First-principles data

- RuNiGeSi (Pmn21), (010) surface, 11.0 Å film: DFT-r2SCAN work function 4.54 eV
- tetragonal PbTiO₃ (I4/mcm): SevenNet-0 (machine-learned potential) formation energy -2.33 eV/atom; vs experimental value: PbTiO3 (P4mm): formation enthalpy -1195 kJ/mol (298 K)